Relaxed structures from a DFT study of these cases:
- tetrakis(tert-butoxo)hafnium adsorbed on amorphous InGaZnO4 with 6.9 OH per nm²
- the reaction O-H* + Hf(OtBu)4 → O-Hf(OtBu)3* + tBuOH (Hf(OtBu)4 = tetrakis(tert-butoxo)hafnium) on amorphous InGaZnO4 with 6.9 OH per nm²
- the reaction Hf(OtBu)4 → Hf(OtBu)3* + OtBu* (with one of the surface's OH pulled off it and onto the Hf in the product's settled form; Hf(OtBu)4 = tetrakis(tert-butoxo)hafnium) on amorphous InGaZnO4 with 6.9 OH per nm²

They can include metastable forms and reference structures, such as a clean host or a free molecule. Learned potentials proposed many of the starting structures, and made any amorphous part.

A slab (C12Ga24H54HfIn24O113Zn24), relaxed in r2SCAN+rVV10 with the first 98 atoms held:
252
Lattice="15.4868 0 0 -0.1021 15.0352 0 0 0 35" pbc="T T F"
H 13.029 4.179 6.038
H 4.184 5.554 6
H 5.234 11.696 6.038
H 11.877 13.072 6
O 13.683 4.069 6.732
H 7.177 4.803 6.737
O 5.889 11.587 6.732
H 14.87 12.321 6.737
O 13.054 0.759 7.05
O 4.207 5.426 6.95
O 5.259 8.277 7.05
O 11.899 12.943 6.95
H 0.749 6.621 7.134
H 8.441 14.138 7.134
O 7.815 4.482 7.381
O 0.02 12 7.381
H 9.416 5.014 7.561
H 1.622 12.532 7.561
Zn 7.619 2.545 7.902
Zn 15.311 10.063 7.902
O 5.814 2.281 8.016
Zn 14.177 5.475 8.03
O 0.263 6.619 7.963
O 13.507 9.799 8.016
Zn 6.383 12.993 8.03
O 7.955 14.137 7.963
In 13.474 2.422 8.124
Zn 4.81 3.884 8.088
Ga 4.793 6.894 8.071
In 5.679 9.94 8.124
Zn 12.502 11.401 8.088
Ga 12.486 14.412 8.071
O 10.194 4.968 8.162
O 2.399 12.485 8.162
O 9.234 1.816 8.442
O 1.44 9.334 8.442
O 5.685 5.521 9.051
O 12.799 6.346 9.114
O 13.377 13.039 9.051
O 5.005 13.863 9.114
O 3.44 1.095 9.243
Ga 9.948 3.357 9.173
Zn 7.566 5.383 9.236
O 11.132 8.613 9.243
Ga 2.154 10.875 9.173
Zn 15.258 12.901 9.236
O 14.334 3.949 9.269
O 6.54 11.467 9.269
O 11.721 3.012 9.376
O 3.424 4.023 9.447
H 2.582 4.517 9.396
In 10.544 6.698 9.402
O 3.55 7.158 9.45
O 3.927 10.53 9.376
O 11.116 11.54 9.447
H 10.275 12.035 9.396
In 2.75 14.216 9.402
O 11.243 14.676 9.45
In 5.529 0.868 9.578
In 1.426 7.387 9.645
In 13.221 8.385 9.578
In 9.118 14.905 9.645
O 13.868 1.059 9.787
O 6.073 8.577 9.787
O 8.496 6.919 9.881
O 0.701 14.436 9.881
O 8.463 3.826 10.243
O 0.668 11.343 10.243
O 7.379 0.467 10.582
In 12.734 4.636 10.6
O 1.461 5.46 10.619
O 15.071 7.985 10.582
In 4.939 12.154 10.6
O 9.153 12.978 10.619
Ga 15.463 0.855 10.681
O 1.015 2.371 10.734
Zn 0.083 4.048 10.749
Ga 7.668 8.372 10.681
O 8.707 9.889 10.734
Zn 7.775 11.566 10.749
In 12.019 1.399 10.783
In 4.501 5.53 10.838
In 4.225 8.917 10.783
In 12.194 13.047 10.838
In 3.087 2.375 10.89
In 10.779 9.893 10.89
O 10.985 5.633 11.12
O 3.19 13.151 11.12
O 5.166 2.21 11.183
O 12.858 9.728 11.183
O 9.916 1.225 11.385
Zn 8.12 2.108 11.381
O 2.121 8.743 11.385
Zn 0.326 9.626 11.381
Zn 7.973 4.783 11.968
O 14.294 5.046 11.964
Zn 0.179 12.3 11.968
O 6.499 12.564 11.964
O 6.315 5.728 11.883
O 14.003 13.265 11.871
O 12.454 3.006 11.977
O 4.697 10.527 11.961
O 10.414 8.132 12.105
O 2.748 0.635 12.151
O 3.536 4.278 12.213
O 11.222 11.808 12.2
Zn 14.969 6.868 12.293
Zn 7.144 14.384 12.281
Ga 1.91 5.079 12.437
O 4.307 7.413 12.406
Ga 9.598 12.596 12.428
O 15.095 0.834 12.523
O 7.307 8.377 12.517
O 11.965 14.94 12.479
O 7.463 2.979 12.905
Ga 10.598 6.378 12.866
O 15.171 10.501 12.902
Ga 2.813 13.893 12.871
Ga 10.34 0.502 13.053
Ga 6.09 7.113 13.078
Ga 2.599 7.998 13.125
Ga 13.767 14.612 13.106
O 0.893 3.712 13.176
O 1.346 6.65 13.209
In 13.147 9.811 13.247
O 8.622 11.235 13.22
O 9.038 14.161 13.225
In 5.438 2.302 13.286
O 9.211 5.173 13.326
O 1.405 12.71 13.327
In 9.139 9.137 13.437
In 1.429 1.624 13.457
In 13.243 3.891 13.604
In 5.453 11.402 13.603
O 6.324 0.363 13.693
O 13.961 7.872 13.657
O 12.024 5.635 13.892
O 4.261 13.183 13.902
Zn 1.152 10.892 14.15
O 10.125 1.856 14.247
Zn 8.926 3.368 14.165
O 2.451 9.515 14.16
O 11.202 9.8 14.433
O 3.528 2.244 14.531
O 9.794 7.386 14.497
O 1.937 14.88 14.502
O 13.188 11.447 14.622
Ga 13.327 6.586 14.776
O 6.686 6.948 14.82
Ga 5.623 14.072 14.797
O 5.542 3.794 14.867
O 14.247 14.439 14.87
O 13.013 2.335 15.011
Ga 0.537 4.094 14.982
O 14.443 5.05 15.019
O 5.289 9.855 15
Ga 8.307 11.639 15.02
O 6.681 12.514 15.009
H 14.009 11.595 15.131
Zn 0.621 13.635 15.143
Zn 8.526 6.101 15.189
O 3.642 7.374 15.218
H 6.393 3.921 15.335
H 8.357 0.117 15.384
O 0.62 2.281 15.411
O 2.155 4.709 15.52
Ga 3.662 9.218 15.537
O 8.404 9.816 15.466
Ga 11.358 1.846 15.638
Ga 11.565 11.276 15.583
O 9.911 12.353 15.594
Ga 3.846 3.717 15.746
O 0.324 11.778 15.718
Zn 14.5 1.341 15.766
O 8.173 4.25 15.77
Zn 6.793 8.88 15.789
O 11.421 0.028 15.979
In 2.931 0.778 16.084
Zn 5.378 6.468 16.125
In 10.537 8.449 16.11
O 12.506 7.373 16.275
O 4.784 14.817 16.306
O 8.281 14.772 16.273
Ga 2.679 6.261 16.376
Zn 13.017 14.092 16.438
H 8.746 3.949 16.493
Ga 9.919 14 16.501
H 0.682 11.494 16.566
H 5.501 0.304 16.837
O 10.617 3.018 16.818
H 13.12 7.858 16.841
O 4.198 5.227 16.884
O 12.214 12.472 16.93
O 9.098 7.18 17.008
O 2.842 9.762 17.068
O 11.199 10.118 17.147
O 1.388 14.663 17.121
O 3.655 2.427 17.191
H 11.282 3.613 17.176
O 5.804 8.062 17.241
O 14.105 0.418 17.434
O 1.473 7.086 17.398
H 1.734 8.02 17.459
H 14.981 0.113 17.716
H 14.088 10.242 17.662
H 3.485 9.852 17.778
H 1.707 14.119 17.849
H 9.207 6.819 17.892
H 3.267 2.783 17.996
H 6.307 7.922 18.046
H 9.304 0.967 18.196
H 14.657 12.61 18.163
O 10.137 13.449 18.317
H 8.143 9.148 18.459
Hf 11.221 11.586 18.529
H -0.038 9.664 18.644
H 7.571 14.122 18.601
C 14.396 9.953 18.672
H 10.916 0.901 18.936
H 13.812 9.084 18.988
C 9.858 0.677 19.09
H 0.537 12.134 19.194
C 14.95 12.341 19.181
H 7.248 10.431 19.294
C 7.829 9.517 19.438
C 9.563 14.24 19.414
H 10.239 8.192 19.468
C 8.091 13.873 19.528
O 9.846 10.767 19.646
C 14.164 11.115 19.639
O 12.78 11.443 19.655
H 7.992 12.803 19.716
H 14.747 13.19 19.837
H 9.495 1.29 19.917
H 7.186 8.772 19.917
C 9.062 9.799 20.295
H 7.623 14.419 20.35
C 9.904 8.533 20.451
H 11.399 14.097 20.545
C 10.336 13.876 20.674
H 9.339 7.729 20.93
H 10.212 12.821 20.927
H 10.788 8.746 21.054
H 0.128 10.455 21.111
C 14.557 10.719 21.058
H 13.967 9.86 21.382
H 9.972 14.464 21.518
H 8.063 11.247 21.557
C 8.655 10.336 21.666
H 14.366 11.546 21.742
H 8.059 9.602 22.213
H 9.544 10.569 22.255

A slab (Ga24H28In24O110Zn24), relaxed in r2SCAN+rVV10 with the first 98 atoms held:
210
Lattice="15.4868 0 0 -0.1021 15.0352 0 0 0 35" pbc="T T F"
H 13.029 4.179 6.038
H 4.184 5.554 6
H 5.234 11.696 6.038
H 11.877 13.072 6
O 13.683 4.069 6.732
H 7.177 4.803 6.737
O 5.889 11.587 6.732
H 14.87 12.321 6.737
O 13.054 0.759 7.05
O 4.207 5.426 6.95
O 5.259 8.277 7.05
O 11.899 12.943 6.95
H 0.749 6.621 7.134
H 8.441 14.138 7.134
O 7.815 4.482 7.381
O 0.02 12 7.381
H 9.416 5.014 7.561
H 1.622 12.532 7.561
Zn 7.619 2.545 7.902
Zn 15.311 10.063 7.902
O 5.814 2.281 8.016
Zn 14.177 5.475 8.03
O 0.263 6.619 7.963
O 13.507 9.799 8.016
Zn 6.383 12.993 8.03
O 7.955 14.137 7.963
In 13.474 2.422 8.124
Zn 4.81 3.884 8.088
Ga 4.793 6.894 8.071
In 5.679 9.94 8.124
Zn 12.502 11.401 8.088
Ga 12.486 14.412 8.071
O 10.194 4.968 8.162
O 2.399 12.485 8.162
O 9.234 1.816 8.442
O 1.44 9.334 8.442
O 5.685 5.521 9.051
O 12.799 6.346 9.114
O 13.377 13.039 9.051
O 5.005 13.863 9.114
O 3.44 1.095 9.243
Ga 9.948 3.357 9.173
Zn 7.566 5.383 9.236
O 11.132 8.613 9.243
Ga 2.154 10.875 9.173
Zn 15.258 12.901 9.236
O 14.334 3.949 9.269
O 6.54 11.467 9.269
O 11.721 3.012 9.376
O 3.424 4.023 9.447
H 2.582 4.517 9.396
In 10.544 6.698 9.402
O 3.55 7.158 9.45
O 3.927 10.53 9.376
O 11.116 11.54 9.447
H 10.275 12.035 9.396
In 2.75 14.216 9.402
O 11.243 14.676 9.45
In 5.529 0.868 9.578
In 1.426 7.387 9.645
In 13.221 8.385 9.578
In 9.118 14.905 9.645
O 13.868 1.059 9.787
O 6.073 8.577 9.787
O 8.496 6.919 9.881
O 0.701 14.436 9.881
O 8.463 3.826 10.243
O 0.668 11.343 10.243
O 7.379 0.467 10.582
In 12.734 4.636 10.6
O 1.461 5.46 10.619
O 15.071 7.985 10.582
In 4.939 12.154 10.6
O 9.153 12.978 10.619
Ga 15.463 0.855 10.681
O 1.015 2.371 10.734
Zn 0.083 4.048 10.749
Ga 7.668 8.372 10.681
O 8.707 9.889 10.734
Zn 7.775 11.566 10.749
In 12.019 1.399 10.783
In 4.501 5.53 10.838
In 4.225 8.917 10.783
In 12.194 13.047 10.838
In 3.087 2.375 10.89
In 10.779 9.893 10.89
O 10.985 5.633 11.12
O 3.19 13.151 11.12
O 5.166 2.21 11.183
O 12.858 9.728 11.183
O 9.916 1.225 11.385
Zn 8.12 2.108 11.381
O 2.121 8.743 11.385
Zn 0.326 9.626 11.381
Zn 7.973 4.783 11.968
O 14.294 5.046 11.964
Zn 0.179 12.3 11.968
O 6.499 12.564 11.964
O 6.311 5.73 11.879
O 14.004 13.247 11.88
O 12.492 3 11.971
O 4.695 10.519 11.97
O 2.744 0.629 12.116
O 10.435 8.146 12.115
O 3.536 4.281 12.211
O 11.228 11.799 12.211
Zn 14.954 6.872 12.291
Zn 7.159 14.39 12.291
Ga 1.908 5.074 12.435
O 4.293 7.416 12.436
Ga 9.6 12.591 12.436
O 11.985 14.933 12.437
O 15.101 0.848 12.522
O 7.306 8.366 12.521
O 7.452 2.981 12.902
Ga 10.602 6.368 12.863
O 15.145 10.498 12.902
Ga 2.808 13.885 12.863
Ga 10.364 0.485 13.085
Ga 6.085 7.102 13.081
Ga 2.57 8.002 13.086
Ga 13.778 14.619 13.081
O 0.905 3.705 13.192
O 1.345 6.643 13.214
O 8.597 11.223 13.193
O 9.037 14.16 13.214
In 5.426 2.313 13.279
O 9.21 5.16 13.325
In 13.118 9.831 13.278
O 1.415 12.678 13.326
In 1.456 1.619 13.444
In 9.148 9.137 13.443
In 13.263 3.89 13.6
In 5.471 11.407 13.599
O 6.265 0.361 13.658
O 13.959 7.88 13.658
O 12.038 5.626 13.885
O 4.243 13.142 13.886
Zn 8.926 3.354 14.148
Zn 1.132 10.871 14.148
O 10.21 1.946 14.174
O 2.418 9.465 14.175
O 3.515 2.259 14.53
O 9.798 7.347 14.454
O 11.208 9.776 14.529
O 2.004 14.866 14.454
O 5.528 3.825 14.837
Ga 13.353 6.57 14.762
O 6.667 6.938 14.825
O 13.219 11.347 14.833
Ga 5.558 14.087 14.763
O 14.358 14.457 14.825
Ga 0.575 4.098 14.997
O 14.479 5.05 15.01
Ga 8.268 11.615 14.997
O 6.685 12.567 15.012
O 13.055 2.393 15.068
O 5.265 9.908 15.06
Zn 8.51 6.097 15.186
Zn 0.716 13.616 15.186
H 6.39 3.948 15.29
H 14.08 11.469 15.287
O 0.672 2.274 15.436
O 3.722 7.407 15.432
O 8.367 9.792 15.437
O 11.416 14.928 15.44
O 2.183 4.735 15.547
O 9.877 12.253 15.545
Ga 11.416 1.734 15.561
Ga 3.628 9.248 15.559
Zn 14.54 1.335 15.727
O 8.131 4.233 15.735
Zn 6.748 8.852 15.728
Ga 11.552 11.236 15.749
O 0.334 11.751 15.733
Ga 3.86 3.718 15.751
In 2.866 0.803 16.092
In 10.557 8.321 16.091
Zn 5.437 6.446 16.226
Zn 13.129 13.963 16.227
O 12.512 7.298 16.275
O 4.718 14.813 16.276
Ga 2.723 6.241 16.485
Ga 10.416 13.758 16.486
H 8.531 3.953 16.566
H 0.724 11.471 16.569
H 5.407 0.265 16.865
O 4.238 5.187 16.942
H 13.099 7.785 16.864
O 11.931 12.703 16.944
O 9.183 7.026 17.011
O 1.393 14.539 17.012
O 10.616 2.339 17.077
O 2.855 9.847 17.09
O 3.668 2.417 17.187
O 11.361 9.935 17.185
O 14.139 0.309 17.345
O 6.334 7.832 17.345
O 1.502 7.007 17.535
H 8.454 7.386 17.536
H 3.357 10.545 17.521
O 9.19 14.518 17.535
H 0.661 14.9 17.532
H 11.145 2.977 17.563
H 9.517 0.415 17.659
H 1.739 7.935 17.67
H 3.363 2.779 18.023
H 5.812 8.234 18.045
H 11.056 10.298 18.022
H 13.63 0.704 18.058

A slab (C16Ga24H64HfIn24O114Zn24), relaxed in r2SCAN+rVV10 with the first 98 atoms held:
267
Lattice="15.4868 0 0 -0.1021 15.0352 0 0 0 35" pbc="T T F"
H 13.029 4.179 6.038
H 4.184 5.554 6
H 5.234 11.696 6.038
H 11.877 13.072 6
O 13.683 4.069 6.732
H 7.177 4.803 6.737
O 5.889 11.587 6.732
H 14.87 12.321 6.737
O 13.054 0.759 7.05
O 4.207 5.426 6.95
O 5.259 8.277 7.05
O 11.899 12.943 6.95
H 0.749 6.621 7.134
H 8.441 14.138 7.134
O 7.815 4.482 7.381
O 0.02 12 7.381
H 9.416 5.014 7.561
H 1.622 12.532 7.561
Zn 7.619 2.545 7.902
Zn 15.311 10.063 7.902
O 5.814 2.281 8.016
Zn 14.177 5.475 8.03
O 0.263 6.619 7.963
O 13.507 9.799 8.016
Zn 6.383 12.993 8.03
O 7.955 14.137 7.963
In 13.474 2.422 8.124
Zn 4.81 3.884 8.088
Ga 4.793 6.894 8.071
In 5.679 9.94 8.124
Zn 12.502 11.401 8.088
Ga 12.486 14.412 8.071
O 10.194 4.968 8.162
O 2.399 12.485 8.162
O 9.234 1.816 8.442
O 1.44 9.334 8.442
O 5.685 5.521 9.051
O 12.799 6.346 9.114
O 13.377 13.039 9.051
O 5.005 13.863 9.114
O 3.44 1.095 9.243
Ga 9.948 3.357 9.173
Zn 7.566 5.383 9.236
O 11.132 8.613 9.243
Ga 2.154 10.875 9.173
Zn 15.258 12.901 9.236
O 14.334 3.949 9.269
O 6.54 11.467 9.269
O 11.721 3.012 9.376
O 3.424 4.023 9.447
H 2.582 4.517 9.396
In 10.544 6.698 9.402
O 3.55 7.158 9.45
O 3.927 10.53 9.376
O 11.116 11.54 9.447
H 10.275 12.035 9.396
In 2.75 14.216 9.402
O 11.243 14.676 9.45
In 5.529 0.868 9.578
In 1.426 7.387 9.645
In 13.221 8.385 9.578
In 9.118 14.905 9.645
O 13.868 1.059 9.787
O 6.073 8.577 9.787
O 8.496 6.919 9.881
O 0.701 14.436 9.881
O 8.463 3.826 10.243
O 0.668 11.343 10.243
O 7.379 0.467 10.582
In 12.734 4.636 10.6
O 1.461 5.46 10.619
O 15.071 7.985 10.582
In 4.939 12.154 10.6
O 9.153 12.978 10.619
Ga 15.463 0.855 10.681
O 1.015 2.371 10.734
Zn 0.083 4.048 10.749
Ga 7.668 8.372 10.681
O 8.707 9.889 10.734
Zn 7.775 11.566 10.749
In 12.019 1.399 10.783
In 4.501 5.53 10.838
In 4.225 8.917 10.783
In 12.194 13.047 10.838
In 3.087 2.375 10.89
In 10.779 9.893 10.89
O 10.985 5.633 11.12
O 3.19 13.151 11.12
O 5.166 2.21 11.183
O 12.858 9.728 11.183
O 9.916 1.225 11.385
Zn 8.12 2.108 11.381
O 2.121 8.743 11.385
Zn 0.326 9.626 11.381
Zn 7.973 4.783 11.968
O 14.294 5.046 11.964
Zn 0.179 12.3 11.968
O 6.499 12.564 11.964
O 6.305 5.728 11.892
O 14.002 13.258 11.882
O 12.48 3.003 11.961
O 4.697 10.518 11.974
O 2.746 0.627 12.117
O 10.431 8.139 12.11
O 3.533 4.281 12.209
O 11.228 11.801 12.209
Zn 14.961 6.869 12.273
Zn 7.156 14.389 12.291
Ga 1.907 5.07 12.441
Ga 9.604 12.596 12.441
O 15.1 0.847 12.521
O 4.286 7.419 12.469
O 7.304 8.358 12.523
O 11.973 14.944 12.472
O 7.465 2.975 12.909
Ga 10.603 6.358 12.865
O 15.152 10.495 12.901
Ga 2.809 13.88 12.869
Ga 10.341 0.497 13.079
Ga 6.089 7.097 13.104
Ga 2.554 8.012 13.071
Ga 13.775 14.625 13.099
O 0.893 3.704 13.193
O 1.342 6.643 13.211
O 8.588 11.228 13.18
O 9.025 14.169 13.203
In 5.434 2.306 13.281
O 9.213 5.15 13.323
In 13.131 9.817 13.274
O 1.421 12.668 13.32
In 1.45 1.614 13.438
In 9.147 9.137 13.438
In 13.3 3.864 13.581
O 13.953 7.862 13.631
In 5.494 11.41 13.599
O 6.271 0.362 13.661
O 12.047 5.593 13.876
O 4.25 13.142 13.894
O 10.213 1.921 14.223
Zn 8.942 3.353 14.157
O 2.405 9.437 14.193
Zn 1.136 10.87 14.155
O 9.789 7.341 14.45
O 3.529 2.253 14.523
O 11.218 9.757 14.503
O 1.985 14.857 14.453
Ga 13.372 6.55 14.734
O 5.537 3.811 14.843
O 13.239 11.301 14.841
Ga 5.559 14.094 14.773
O 14.33 14.434 14.843
O 6.652 6.935 14.856
O 13.112 2.294 14.962
Ga 0.594 4.098 15.005
O 14.477 5.024 15.032
Ga 8.306 11.636 14.994
O 6.707 12.583 15.01
O 5.273 9.91 15.06
Zn 8.519 6.092 15.211
Zn 0.692 13.606 15.191
H 6.399 3.976 15.28
H 14.092 11.449 15.302
O 0.699 2.277 15.445
O 8.381 9.807 15.417
O 9.952 12.304 15.425
O 2.214 4.771 15.485
Ga 11.473 1.742 15.569
Ga 3.611 9.334 15.596
Ga 3.86 3.721 15.737
O 8.175 4.227 15.747
O 3.724 7.503 15.704
Zn 6.764 8.869 15.735
Ga 11.556 11.233 15.71
O 0.35 11.739 15.744
O 11.331 14.966 15.697
Zn 14.583 1.319 15.783
In 2.838 0.807 16.085
In 10.606 8.306 16.065
O 12.576 7.342 16.232
Zn 5.44 6.493 16.317
Zn 13.13 14.005 16.317
O 4.722 14.852 16.28
H 0.833 11.458 16.532
H 8.539 3.95 16.604
Ga 2.715 6.213 16.553
Ga 10.424 13.668 16.634
H 5.412 0.36 16.822
H 11.504 3.754 16.824
O 11.011 2.93 16.919
H 6.759 2.474 17.042
O 4.245 5.169 16.952
O 9.279 6.986 17.032
O 2.811 10.22 16.967
O 11.984 12.648 16.96
O 1.362 14.546 17.005
H 12.747 6.897 17.07
O 3.522 2.457 17.19
O 11.106 10.018 17.177
H 3.376 10.9 17.344
O 14.122 0.355 17.396
O 6.434 7.848 17.38
H 7.333 12.058 17.515
O 1.379 6.718 17.629
H 8.561 7.359 17.564
H 0.656 14.891 17.57
H 8.925 11.249 17.681
H 1.441 7.655 17.841
O 9.09 14.034 17.78
H 13.405 0.731 17.946
H 7.107 4.867 17.857
H 11.688 10.042 17.941
H 3.091 2.84 17.96
H 7.159 1.129 18.127
C 6.681 2.111 18.07
H 5.953 8.264 18.099
C 8.15 11.816 18.203
H 5.623 2.031 18.327
O 11.686 0.943 18.6
H 11.615 6.792 18.63
O 8.778 3.032 18.691
H 13.337 6.252 18.745
C 8.713 13.105 18.805
C 6.901 4.5 18.864
C 7.401 3.066 19.023
H 5.824 4.565 19.03
H 7.749 11.166 18.986
H 6.754 13.993 18.998
Hf 10.642 2.623 19.117
H 10.716 12.322 19.099
H 11.621 0.201 19.208
O 11.729 4.249 19.242
C 12.433 6.519 19.303
H 7.416 5.153 19.572
C 7.632 13.801 19.619
C 9.918 12.784 19.687
H 12.669 7.378 19.934
H 8.01 14.754 19.988
C 11.981 5.32 20.134
H 9.925 5.958 20.148
H 10.306 13.703 20.133
C 7.2 2.622 20.468
H 14 4.677 20.536
H 9.647 12.105 20.5
H 7.326 13.192 20.472
H 7.53 1.593 20.604
H 6.145 2.689 20.746
C 10.692 5.675 20.873
O 10.483 2.105 20.976
H 7.781 3.257 21.139
C 13.09 4.903 21.094
H 10.335 4.814 21.44
H 12.114 0.094 21.614
H 12.79 4.006 21.637
H 10.845 6.506 21.564
H 13.309 5.692 21.817
H 9.518 14.776 21.838
H 12.835 1.645 22.064
C 12.06 0.922 22.325
C 10.682 1.578 22.274
H 8.61 1.012 22.541
C 9.595 0.547 22.571
H 11.37 3.453 23.128
H 9.619 3.207 23.213
H 12.271 0.528 23.321
C 10.589 2.712 23.293
H 9.741 0.113 23.563
H 10.694 2.323 24.308
